r²SCAN gives Bi1 K2 Li1 in Cmcm, #63 a volume per atom of 37 A^3/atom.

r2SCAN+D3(BJ) predicts that S1 Sb4 Se2 in R-3m, #166 (under an applied pressure of 1.5 GPa) (remark: without LO-TO splitting) has a highest-frequency Γ mode without LO–TO splitting of 227 cm-1.

LAK gives cubic Laves phase TaCr2 (-1% [111] uniaxial strain) a density of electronic states g(E) within roughly 0.2 eV on either side of the Fermi level of 0.781 states/eV per atom, an energy relative to the unstrained structure of 1.177 meV/atom and a longitudinal stress in uniaxial tension (+) or compression (−) of -2.621 GPa.

r²SCAN predicts that AuSn in Pm-3m has a theoretical E_g of 0.0 eV. As measured, AuSn (B8_1, P63/mmc) has a band gap of 0 eV (a metal, no gap).

HSE06 gives Au1 Mg1 Rb1 Te2 in Cmme, #67 a theoretical lowest direct bandgap of 3.059 eV.

PBEsol predicts that Nb1 Ru1 Ti1 in I4mm, #107 has a Debye temperature from elastic constants of 454.5 K.

PBEsol predicts that HfCuAl in Immm has a formation enthalpy of -0.3 eV atom⁻¹.

r²SCAN gives nickel disilicide (NiSi2) in P4/mmm, #123 (remark: without LO-TO splitting) a highest-frequency Γ mode without LO–TO splitting of 481 cm-1.